DFT results

[HSE] Al7BN8 (#8), aluminum-site arsenic, atomically ordered alloy, substitution at the 4b Wyckoff site, 4 neighbouring N atoms, average site–N distance 1.90 Å (remark: this charge state isn't settled): shortest As–N separation, defect charge +2 = 1.74 Å, off-center displacement of As (charge state +2) = 0.12 Å, shortest As–N separation, defect charge 0 = 1.91 Å, off-center displacement of As (charge state 0) = 0.29 Å, shortest As–N separation, defect charge -2 = 2.00 Å, off-center displacement of As (charge state -2) = 0.50 Å
[r²SCAN] ScAl3 (#221), interstitial fluorine diffusion (remark: not checked against measurements): E_m (3D diffusion, without ZPE) = 0.60 eV, migration energy for three-dimensional diffusion including zero-point energy = 0.60 eV